RPBE gives Ti at the coincidence interface of Rh(111) with Ti(0001) (A = 1.00 nm² per solute, coincidence lattice of 16:13 surface meshes, azimuthal rotation 13.9°, Ti strained by 1.6% and 1.6%) (remark: the same calculation in r2SCAN missed its lab check; an idealized interface, with no sites tried inside the Ti; the conductor would break within itself first) a Rice-Wang change in the work of separation per solute atom (negative if embrittling) (solute on the Ti fracture surface) of 3.11 eV.

r2SCAN gives Ta at the Σ3 (112)[1-10] symmetric tilt grain boundary in bcc W (one solute atom per 0.74 nm²) (remark: only its sign was checked against measurements) a Rice-Wang change in the work of separation per solute atom (negative if embrittling) (solute at its most stable site on either fracture surface) of -0.14 eV and a change in the work of separation per area (solute at its most stable site on either fracture surface) of -0.03 J/m².

r2SCAN gives Re at the coincidence interface of Cu(111) with Ta-terminated WC-type TaN(0001) (one solute atom per 0.66 nm², matched at 4:3 surface cells, rotated by 30°, TaN strained by -0.6% and -0.6%) (remark: this method missed its lab check; an idealized interface, with no sites tried inside the TaN; the host has moments that may be an artifact; the conductor would break within itself first) a Rice-Wang change in the work of separation per solute atom (negative if embrittling) (solute on the Cu fracture surface) of 1.46 eV and a change in the work of separation per area (solute on the Cu fracture surface) of 0.35 J/m².

PBEsol gives Si substituting for Al at the (112)[1-10] symmetric tilt grain boundary in θ-CuAl2 (one solute atom per 0.83 nm²) (remark: not checked against measurements; the fracture surfaces are metastable) a Rice-Wang change in the work of separation per solute atom (negative if embrittling) (solute left where the cleavage finds it) of -0.16 eV.

RPBE gives Mn replacing Si at the (111) twin boundary in NiSi with the MnP structure (solute coverage of one atom per 1.14 nm²) (remark: not checked against measurements; the cut leaves faces that lie above the crystal's plain ones) a Rice-Wang change in the work of separation per solute atom (negative if embrittling) (solute left where the cleavage finds it) of -0.34 eV.

RPBE predicts that Nb at the coincidence interface of Cu(111) with Ru(0001) (one solute atom per 0.72 nm², matched at 13:12 surface cells, rotated by 16.1°, Ru strained by -2.7% and -2.7%) (remark: the same calculation in r2SCAN missed its lab check; an idealized interface, with no sites tried inside the Ru; the conductor would break within itself first) has a Rice-Wang change in the work of separation per solute atom (negative if embrittling) (solute on the Ru fracture surface) of 0.43 eV.

r2SCAN predicts that Y at the Σ7 symmetric tilt grain boundary with [0001] tilt axis and (21-30) boundary plane in hcp Ru (solute coverage of one atom per 0.61 nm²) (remark: only its sign was checked against measurements; the host has moments that may be an artifact) has a Rice-Wang change in the work of separation per solute atom (negative if embrittling) (solute left where the cleavage finds it) of -0.52 eV and a change in the work of separation per area (solute left where the cleavage finds it) of -0.14 J/m².

RPBE gives vanadium at the Mo(110)//bcc Ta(110) coincidence interphase boundary (A = 0.63 nm² per solute, coincidence lattice of 9:8 surface meshes, azimuthal rotation 19.5°, Ta strained by 1.1% and 1.1%) (remark: the same calculation in r2SCAN missed its lab check; an idealized interface, with no sites tried inside the Ta; an atom of the conductor has entered the other material) a Rice-Wang change in the work of separation per solute atom (negative if embrittling) (solute on the Ta fracture surface) of 1.19 eV.

PBEsol gives Mg replacing Si at the coincidence-lattice interface between Si-terminated CoSi2(111) and β-Si3N4(0001) (one impurity atom per 0.49 nm², near-coincidence match of 4:1 surface cells, in-plane rotation 0°, misfit accommodated by straining Si3N4 -1.2% and -1.2%) (remark: the same calculation in r2SCAN missed its lab check; an idealized interface, with no sites tried inside the Si3N4; depends on the coverage, as the cell is narrow; the fracture surfaces are metastable; includes a transfer of charge that parted faces wouldn't have) a Rice-Wang change in the work of separation per solute atom (negative if embrittling) (solute on the Si3N4 fracture surface) of -0.95 eV.

RPBE gives C_Si at the CSL interface between B20-type CoSi(001) and bcc Ta(110) (A = 1.15 nm² per solute, coincidence lattice of 6:15 surface meshes, azimuthal rotation 1°, Ta strained by 2.7% and -3.2%) (remark: the same calculation in r2SCAN missed its lab check; an idealized interface, with no sites tried inside the Ta; a lower structure may exist; a lower, rearranged form isn't counted; the interface was relaxed in a higher electronic state; the host has moments that may be an artifact; the conductor would break within itself first) a Rice-Wang change in the work of separation per solute atom (negative if embrittling) (solute on the Ta fracture surface) of -0.36 eV.

r2SCAN predicts that Mn at the bcc Mo Σ13 (431)[-111] symmetric tilt boundary (solute coverage of one atom per 1.01 nm²) (remark: only its sign was checked against measurements) has a Rice-Wang change in the work of separation per solute atom (negative if embrittling) (solute at its most stable site on either fracture surface) of -0.55 eV and a change in the work of separation per area (solute at its most stable site on either fracture surface) of -0.09 J/m².

RPBE predicts that Ca at the coincidence interface of Mo(001) with TiN(001) (one solute atom per 0.79 nm², matched at 8:9 surface cells, rotated by 45°, TiN strained by -0.7% and -0.7%) (remark: the same calculation in r2SCAN missed its lab check; an idealized interface, with no sites tried inside the TiN) has a Rice-Wang change in the work of separation per solute atom (negative if embrittling) (solute on the Mo fracture surface) of -2.00 eV.

RPBE predicts that Ti-for-Ni substitution at the Σ5 (210)[001] symmetric tilt grain boundary in NiAl of CsCl type (solute coverage of one atom per 0.73 nm²) (remark: not checked against measurements) has a Rice-Wang change in the work of separation per solute atom (negative if embrittling) (solute at its most stable site on either fracture surface) of -0.44 eV.

PBEsol predicts that Sb at the Σ13 (320)[001] STGB in fcc Cu (solute coverage of one atom per 0.69 nm²) (remark: only its sign in r2SCAN was checked against measurements) has a Rice-Wang change in the work of separation per solute atom (negative if embrittling) (solute at its most stable site on either fracture surface) of -1.16 eV.

RPBE gives As substituting for Si at the metastable form of the coincidence interface of Si-terminated NiSi2(111) with N-terminated TiN(111) (one solute atom per 0.88 nm², matched at 7:12 surface cells, rotated by 10.9°, TiN strained by -2.8% and -2.8%) (remark: the same calculation in r2SCAN missed its lab check; an idealized interface, with no sites tried inside the TiN; the clean interface may be only metastable; the fracture surfaces are metastable; the conductor would break within itself first) a Rice-Wang change in the work of separation per solute atom (negative if embrittling) (solute on the NiSi2 fracture surface) of -1.35 eV.